Calculated properties

rutile GeO2 (P42/mnm) with W on 6.25% of the Ge sites (2.2×10²¹ cm⁻³), periodic array of neutral dopants, at the undoped r2SCAN lattice, site symmetry mmm, no spin-orbit coupling / LAK on r²SCAN geometries (remark: not checked against measurements; another form is close in energy, and other methods may prefer it) / band centre of the majority-spin W d states in the conduction band above the VBM 3.96 eV / bottom of the majority-spin W d level in the conduction band, above the valence band edge 3.91 eV / upper band edge of the majority-channel W d states in the conduction band relative to the VBM 4.00 eV / occupation of the W d level in the conduction band in the majority-spin channel 0.0 % / fraction on W of the W d level in the majority-spin conduction band 78 %